Simulation summary

When ordered CdTe0.2S0.8 [I-4, No. 82] is calculated with HSE06, the calculated least direct gap is 1.90 eV and the calculated band gap with spin-orbit coupling is 1.79 eV. As measured, CdTe0.2S0.8 (alloy, wurtzite, P63mc) has an optical gap of 2.0 eV (film, direct allowed transition, optical transmission). We ran RPBE on Ta5W3 [P4/mmm, No. 123] and found that its adsorption energy of H by RPBE is -0.84 eV.